formula  space group  system  method  remark  result
2H-WSe₂  -  pair made of an oxygen substitutional on selenium and a hydrogen interstitial defect, 2H polytype, at the measured lattice, charge 0, C3v symmetry, atom: the defect's O, with 1 H and 3 W as neighbours  r2SCAN  a nearby empty level may soften the modes too much  single-atom (Einstein) wavenumber (stiffest axis, with all other atoms held) 914 cm-1; single-atom (Einstein) wavenumber (middle axis, with all other atoms held) 447 cm-1; single-atom (Einstein) wavenumber (softest axis, with all other atoms held) 443 cm-1
β-Si₃N₄(0001) surface with 6.0 OH and 6.0 NH groups per nm²  -  F atom (bonded to W; accepting 2 H bonds from O) of intact adsorbed WF6, θ = 0.67 nm⁻²  r²SCAN ΔSCF on r²SCAN+rVV10 geometries  its lab check passed, but had no case like this; the surface is metastable, as it has a lower form; a bond of the surface opens  core-level F 1s binding energy (from the vacuum level of the adsorbate-free surface, calibrated to one measured line) 690.31 eV
polar o-ZrO₂ with 6.25% of the cations replaced by Eu and 1.56% of the O sites left vacant as compensation  -  zero external stress, random alloy modelled by one Zr₃₀Eu₂O₆₃ SQS  r²SCAN+rVV10  not checked against measurements  mean optical permittivity 4.98
RhSi  Pnma  chromium diffusion by exchange with a vacancy, substitutional on the Rh site, paired with a Rh vacancy, b < a < c setting  optB86b-vdW on r²SCAN geometries  not checked against measurements; an upper bound; activation energies built on it missed their lab check  migration barrier (along [010]) 2.78 eV; upper bound on the migration barrier (within the (001) plane) 2.94 eV; upper bound on the migration barrier (in all three dimensions) 3.31 eV; top of the highest hop in which the guest moves (above the lowest guest-vacancy pair) 2.20 eV
fluorinated monoclinic HfO₂(1̄11) with 18.3 × 10¹⁴ F atoms/cm²  -  recoil ejection of F from the surface, kick 50° from the outward normal at a random open azimuth to the outermost F, which has 1 F-Hf bond to the surface, 1.31 nm² cell at 0 K, single trajectory after a 11.14 eV recoil  r²SCAN molecular dynamics  -  magnetic moment within the F's atomic spheres (at 7.96 fs) 0.00 μB; magnetic moment within the F's atomic spheres (at 18.35 fs) 0.00 μB; magnetic moment within the F's atomic spheres (at 30.29 fs) 0.00 μB; magnetic moment within the F's atomic spheres (at 43.11 fs) 0.36 μB; magnetic moment within the F's atomic spheres (at 57.76 fs) 0.44 μB
amorphous In-Ga-Zn oxide (In:Ga:Zn = 3:2:1)  -  O atom (bonded to 3 In and 1 Ga; 3.46 Å from the defect) at interstitial H (charge -1; as H on metal; nearest metals In at 1.8 Å, In at 1.9 Å, In at 2.7 Å, In at 3.0 Å and Zn at 3.2 Å)  LAK on r²SCAN geometries  such values missed their lab check; a learned potential made the glass; usually not the lowest form at this charge  quadrupole coupling C_Q of ¹⁷O 2.28 MHz
reaction Cu(hfac)2* → Cu(CF3C(O)CC(CF3)O)(hfac)* + H* on Al-terminated θ-CuAl2(001) precovered with 2.7 C2H5 per nm²  -  1.83 nm² cell, hfac: hexafluoroacetylacetonate  harmonic transition-state theory on RPBE//rev-vdW-DF2  the surface itself rearranges; it may split as it lands; a lower path, on which other bonds change too, may exist; may be too fast, as any rise to the separated fragments isn't counted; further bonds break past the saddle  log10 of the forward rate constant in s⁻¹ (200 °C) -17.9; log10 of the forward rate constant in s⁻¹ (300 °C) -12.4; log10 of the forward rate constant in s⁻¹ (400 °C) -8.6
C  Fd-3m  Au on C's site, charge +2, spin 1/2, about C3v symmetry, nucleus: C with 3 C at 1.48 to 1.51 Å and 1 Au at 1.90 Å, 3.16 Å from the atom with the most spin, mean of 3 alike  r²SCAN on HSE06 geometries  in a test radical the isotropic part was over 25% off the all-electron value  isotropic ¹³C hyperfine coupling a 7.18 MHz; axial ¹³C hyperfine coupling b (A∥ = a + 2b) 5.54 MHz